{"compound": "MoCu2Al (110) surface", "space_group": "P4/mmm", "system": "d_slab = 5.9 Å", "method": "PET-OMAD-S (machine-learned potential)", "surface energy per unit area [J/m²]": 1.9}
{"compound": "ZrSiC2", "space_group": "P63mc", "system": "(10-10) surface, 14.2 Å film", "method": "r2SCAN", "surface energy per unit area [J/m²]": 1.0}
{"compound": "Sc4AlN5 (100) surface", "space_group": "C2/m", "system": "d_slab = 18.0 Å", "method": "PBEsol", "surface energy per unit area [J/m²]": 3.6}
{"compound": "rock-salt ScN", "space_group": "Fm-3m", "system": "(110) surface, 9.6 Å film", "method": "r2SCAN", "remark": "doubtful: it includes the strain energy of another functional's geometry", "surface energy per unit area [J/m²]": 2.9}
{"compound": "Sb4Se3Te3 (010) surface", "space_group": "C2/m", "system": "d_slab = 6.2 Å", "method": "PBEsol", "surface energy per unit area [J/m²]": 0.5}
{"compound": "Li4Ag2InBi", "space_group": "R3m", "system": "(11-20) surface, 11.6 Å film", "method": "PW91", "remark": "doubtful: it includes the strain energy of another functional's geometry", "surface energy per unit area [J/m²]": 0.6}
{"compound": "MoOs (11-20) surface", "space_group": "P-6m2", "system": "d_slab = 6.9 Å", "method": "PBEsol", "surface energy per unit area [J/m²]": 3.3}
{"compound": "Ga2AlAsSb2 (11-20) surface", "space_group": "P3m1", "system": "d_slab = 4.2 Å", "method": "PET-OMAD-S (machine-learned potential)", "surface energy per unit area [J/m²]": 0.5}
{"compound": "hexagonal Na3Sb", "space_group": "P63/mmc", "system": "(0001) surface, 18.9 Å film", "method": "PBEsol", "surface energy per unit area [J/m²]": 0.3}
{"compound": "WMoSi4 (100) surface", "space_group": "Cmmm", "system": "d_slab = 6.8 Å", "method": "PBE", "surface energy per unit area [J/m²]": 2.2}
{"compound": "TlBiS2 (thallium bismuth disulfide)", "space_group": "R-3m", "system": "(11-20) surface plane, d_slab = 4.1 Å", "method": "PBEsol", "surface energy per unit area [J/m²]": 0.3}
{"compound": "In2AlGaP4", "space_group": "Cm", "system": "(010) surface, 10.1 Å film", "method": "r2SCAN", "surface energy per unit area [J/m²]": 0.8}
{"compound": "LiBi (110) surface", "space_group": "P4/mmm", "system": "d_slab = 18.8 Å", "method": "r2SCAN", "remark": "doubtful: it includes the strain energy of another functional's geometry", "surface energy per unit area [J/m²]": 0.4}
{"compound": "theta-aluminum(III) oxide (100) surface", "space_group": "C2/m", "system": "d_slab = 11.5 Å", "method": "MACE-MPA-0 (machine-learned potential)", "surface energy per unit area [J/m²]": 0.6, "experiment": "Al2O3 (phase not stated): mean surface energy = 0.905 J/m² (face)"}
{"compound": "anti-CdI2-type ditantalum carbide (10-10) surface", "system": "d_slab = 16.1 Å", "method": "PBE", "remark": "doubtful: it includes the strain energy of another functional's geometry", "surface energy per unit area [J/m²]": 3.6}
{"compound": "Pb5S3Te2 (11-20) surface", "space_group": "R-3m", "system": "d_slab = 6.5 Å", "method": "PBEsol", "surface energy per unit area [J/m²]": 0.6}
{"compound": "NaZnAs (100) surface", "space_group": "P4/nmm", "system": "d_slab = 6.2 Å", "method": "PBEsol", "surface energy per unit area [J/m²]": 0.6}
{"compound": "NaSi2 (001) surface", "space_group": "P4_132", "system": "d_slab = 4.8 Å", "method": "PET-OMat-S+D3(BJ) (machine-learned potential)", "surface energy per unit area [J/m²]": 0.8}
{"compound": "BaCaZr2O6 (100) surface", "space_group": "Imm2", "system": "d_slab = 8.8 Å", "method": "AM05", "remark": "doubtful: it includes the strain energy of another functional's geometry", "surface energy per unit area [J/m²]": 1.2}
{"compound": "quartz-type germanium(IV) oxide (0001) surface", "system": "d_slab = 5.7 Å", "method": "SevenNet-l3i5 (machine-learned potential)", "surface energy per unit area [J/m²]": 1.6}
{"compound": "tetragonal tungsten silicide (001) surface", "system": "d_slab = 11.8 Å", "method": "PET-OMat-S (machine-learned potential)", "surface energy per unit area [J/m²]": 2.3}
{"compound": "hcp elemental lead (0001) surface", "system": "d_slab = 11.9 Å", "method": "PBE", "surface energy per unit area [J/m²]": 0.2, "experiment": "Pb (fcc, Fm-3m): mean surface energy = 0.56 J/m²"}
{"compound": "AgInS2 (silver indium disulfide)", "space_group": "P3m1", "system": "(11-20) surface plane, d_slab = 4.1 Å", "method": "PET-OMat-S (machine-learned potential)", "surface energy per unit area [J/m²]": 0.2}
{"compound": "TiTaW2 (010) surface", "space_group": "Cmm2", "system": "d_slab = 9.0 Å", "method": "PBE", "remark": "doubtful: it includes the strain energy of another functional's geometry", "surface energy per unit area [J/m²]": 2.6}